Calculations on Cs$_{2}$CaH$_{4}$ in #139 with r²SCAN yield an effective mass of electrons of 0.71 m₀.
With r²SCAN+rVV10, we obtain for Th(HPO$_{3}$)$_{2}$ in #164 an effective mass of electrons of 5.60 m₀.